Computed values

Q: What does DFT-r2SCAN give for Ti5Pt4NiGe5 (space group #160)?
A: The hole effective mass (harmonic mean over directions) is 0.737 m₀.

Task: estimate the TPSS result for Pb2In2O5 (space group Immm).
Answer: calculated VBM–CBM gap 0.97 eV

Q: What does rMS-RPBEl give for Pt2PdCo3 (space group #156)?
A: The net spin moment is 1.09 μB/atom.

Q: What does DFT-r2SCAN give for Au2CuAgIn4Te8 (space group #38) (+2% (001) biaxial strain)?
A: The E(ε) − E(0) is 3.554 meV/atom and the mean in-plane stress (negative in compression) is 0.864 GPa.